[r2SCAN ΔSCF on r2SCAN+rVV10 geometries] (101) face of alpha-cristobalite SiO2 carrying 4.9 hydroxyls per square nanometre as single silanols, C atom (in C10H24MoN3; bonded to 3 H and C; one of 6 alike) of the adsorbed product of the step O-H* + Mo(NtBu)2(NMe2)2 → O-Mo(NtBu)2(NMe2)* + HNMe2, coverage 0.61 per nm² (remark: its lab check passed, but had no case like this; the product may have lower forms): C 1s binding energy (referenced to the vacuum level of the adsorbate-free surface, calibrated to one measured line) = 289.95 eV
[DFT-HSE06] β-Si3N4 (P63/m, no. 176), B(Si)–O(i) complex, in its lowest form at each charge (remark: not checked against measurements): lowest eigenvalue of the elastic dipole tensor in charge state -1, with the Fermi level at the VBM (positive for lattice expansion) = -12.7 eV, intermediate principal component of the defect elastic dipole in charge state -1, Fermi energy at the valence-band maximum, positive for a defect that expands the host = -6.6 eV, elastic dipole tensor, max. principal value (q = -1, EF at VBM, > 0 for expansion) = -4.2 eV
[PBEsol on rescaled r2SCAN geometries] V (Im-3m), N trapped at a vacancy, N next to 5 V (remark: not checked against measurements; run without spin, though r2SCAN would give the crystal moments; a site further from the vacancy may bind it more): ZPE-uncorrected E_bind(N_i–vacancy) with attraction taken as positive = -0.08 eV, N–vacancy binding energy (relative to interstitial N, positive for attraction, with r2SCAN ZPE correction) = -0.07 eV
[LC-ωPBE-D3(BJ)/SMD//B3LYP-D4] wet-chemical oxidation of the germanium–silicon bond in Ge(SiH3)F2–SiH3 (SiGe cluster model) by aqueous peracetic acid, 3 further explicit waters, etchant at 1 mol/L, multistep oxidation (remark: this method missed its lab check; ωB97M-V's barriers for Ge and SiGe are far above those from measured etch rates): activation free energy at 25 °C (largest rise from the reactants or any earlier minimum) = 94.9 kJ mol⁻¹, log10 of the per-bond transition state theory rate in s⁻¹ at 25 °C in 1 M etchant = -3.8
[ωB97M-V/C-PCM//B3LYP-D4] the aqueous cleavage of the Ta-O bond of TaO(OH)2-OTaO(OH)2 (a cluster model of Ta2O5) by HF with H3O⁺, 3 further explicit waters, etchant at 1 mol/L, its parts already together, a path on which the metal first binds the new group (remark: this method missed its lab check; the metal has fewer neighbors than in many solids, so may react far more easily than its film; the metal may hold too few waters; ωB97M-V's barriers on metals are below measured ones; forms with a further bridge, which can be much lower, were left out): activation free energy at 25 °C (largest rise from the reactants or any earlier minimum) = 89.6 kJ mol⁻¹, decadic logarithm of the Eyring–Polanyi rate per bond in s⁻¹ at 25 °C with the pre-formed etchant complex at 1 mol dm⁻³ = -2.9
[HSE06 on r2SCAN+rVV10 geometries] non-polar orthorhombic (Pbcn) Hf0.5Zr0.5O2, stress-free, one quasi-random Hf16Zr16O64 cell (remark: not checked against measurements): shift of the highest occupied level from its position in the polar Pca2_1 phase, using anion alignment = -0.43 eV, conduction band minimum relative to that of the polar Pca21 phase (aligned at the anions) = 0.15 eV
[rev-vdW-DF2] adsorbed HCl on the silicon-terminated (111) surface of C54-phase TiSi2 already bearing 7.3 chlorine adatoms per square nanometer, 1.36 nm² cell (remark: the surface itself rearranges; the layer rearranges into a lower form than its reference; the layer has a lower arrangement that the search missed; may include a further rebuilding of the surface): Cl-H bond length of the adsorbed species = 1.31 Å
[PBEsol on HSE06 geometries] Al2O3 layer on the (0001) surface of GaN, O vacancy (charge 0; 4.8 Å into the amorphous Al2O3 from the interface at the Ga face (0001) of GaN; nearest its centre are Al at 1.5 Å, Al at 1.6 Å and Al at 1.9 Å) in a stack (remark: atoms' shifts narrowly missed their lab check; one small model of the interface; the glass has partly ordered): defect-induced initial-state ΔEB(O 1s) for one atom at a distance of 3.2 Å from the defect center = 0.12 eV, defect-induced initial-state ΔEB(O 1s) for one atom at a distance of 3.4 Å from the defect center = 0.10 eV, defect-induced initial-state ΔEB(Al 2p) for one atom at a distance of 3.4 Å from the defect center = -0.04 eV, defect-induced initial-state ΔEB(O 1s) for one atom at a distance of 3.5 Å from the defect center = -0.14 eV
[B2GP-PLYP-D3(BJ)//ωB97X-D3(BJ)] gas-phase dissociative electron attachment e⁻ + BMe(NH2)2 → BMe(NH2)⁻ + NH2 (remark: not checked against measurements): minimum energy thermochemically required for the reaction at 0 K = 5.46 eV
[ωB97M-V//PBE0-D3(BJ)] the gas-phase reaction Ti(NMe2)3(OH) → Ti(NMe2)2(OH) + NMe2 (remark: not checked against measurements; unsure, as CCSD(T) disagrees): BDE at 298 K = 306.3 kJ mol⁻¹, ΔrG (298 K, 1 bar) = 248 kJ mol⁻¹, ΔrG (500 K, 1 bar) = 208 kJ mol⁻¹, ΔrG (700 K, 1 bar) = 168 kJ mol⁻¹
[r2SCAN-D4//ωB97X-D3(BJ)] the gas-phase dissociative ionization e⁻ + SiMe(OH)3 → Si(OH)3 + CH3⁺ + 2 e⁻ (remark: not checked against measurements): minimum energy thermochemically required for the reaction at 0 K = 13.95 eV
[rev-vdW-DF2] SiO* dissociation to O* and Si* on Si-terminated PtSi(011) (indexed with b < a < c) (remark: this method missed its lab check): activation energy (Ea) relative to the adsorbed reactant state = 1.14 eV, transition-state energy relative to the gas-phase reactant = -1.47 eV